Calculated properties

| Compound | System | Theory | Time of the highest potential energy [fs] | Distance of the struck atom from its site (at the highest potential energy) [Å] | Closest O-O approach in the cell [Å] | Closest O-Si approach in the cell [Å] | Closest Si-Si approach in the cell [Å] |
|---|---|---|---|---|---|---|---|
| silica (SiO$_{2}$) | Si knock-on, α-quartz type, 4-fold O coordination, 180 atoms per supercell, 0 K, a single 35.7 eV knock-on event about 3° off [11$\bar{2}$0], at 56° to the vector to a bonded atom, aimed 0.3 Å wide of the Si atom 4.9 Å downrange | r2SCAN molecular dynamics | 51.6 | 4.04 | 2.14 | 1.38 | 2.25 |